First-principles data

According to r²SCAN+U, the nickel gallium oxide NiGa2O4 in Imma, No. 74 has a nearest neighbours (Ni–O) of 1.97 Å and a nearest neighbours (Ga–O) of 1.98 Å.
At the DFT (r2SCAN) level, the calcium nickel ruthenium germanide Ca2Ni3RuGe4 in P-4m2, No. 115 shows a nearest neighbours (Ni–Ge) of 2.39 Å, a nearest neighbours (Ru–Ge) of 2.42 Å and a nearest neighbours (Ca–Ni) of 3.10 Å.
At the DFT (r2SCAN) level, Sc4NbZn5 intermetallic in P4/mmm, No. 123 shows a nearest neighbours (Nb–Zn) of 2.79 Å and a nearest neighbours (Sc–Zn) of 2.84 Å.
At the DFT (r2SCAN) level, Sr2In7Sn in P-4m2 shows a nearest neighbours (In–In) of 2.78 Å, a nearest neighbours (In–Sn) of 2.96 Å and a nearest neighbours (Sr–In) of 3.80 Å.
According to DFT (r2SCAN), Ta4NbMn5 in P4/mmm has a nearest neighbours (Nb–Mn) of 2.64 Å and a nearest neighbours (Ta–Mn) of 2.64 Å.
At the r²SCAN+rVV10 level, C20H16CoN6O10 in P-1, No. 2 shows a nearest neighbours (Co–O) of 2.03 Å.
At the DFT (r2SCAN) level, Ni3PdSi4 in Pmm2 shows a nearest neighbours (Ni–Si) of 2.33 Å and a nearest neighbours (Pd–Si) of 2.36 Å.
At the r²SCAN+U level, the barium calcium chromium fluoride Ba2CaCr2F14 in P2/c, No. 13 shows a nearest neighbours (Cr–F) of 1.73 Å, a nearest neighbours (Ca–F) of 2.13 Å and a nearest neighbours (Ba–F) of 2.38 Å.
According to r²SCAN+rVV10, C7H2ClF3O2 in P21/c has a nearest neighbours (H–O) of 1.01 Å, a nearest neighbours (C–H) of 1.08 Å, a nearest neighbours (C–O) of 1.23 Å, a nearest neighbours (C–F) of 1.32 Å, a nearest neighbours (C–C) of 1.37 Å and a nearest neighbours (C–Cl) of 1.71 Å.
At the DFT (r2SCAN) level, Cs2Pu3O8(SeO3)2 in P-1 shows a nearest neighbours (Se–O) of 1.69 Å, a nearest neighbours (Pu–O) of 1.77 Å and a nearest neighbours (Cs–O) of 3.02 Å.
According to DFT (r2SCAN), LaCoZnGa2 intermetallic in P4/mmm, No. 123 has a nearest neighbours (Co–Ga) of 2.28 Å, a nearest neighbours (Co–Zn) of 2.31 Å and a nearest neighbours (La–Zn) of 3.22 Å.
According to DFT (r2SCAN), the lanthanum gold gallium germanide La2Au3GaGe4 in P-4m2, No. 115 has a nearest neighbours (Au–Ge) of 2.50 Å, a nearest neighbours (Ga–Ge) of 2.63 Å and a nearest neighbours (La–Ge) of 3.40 Å.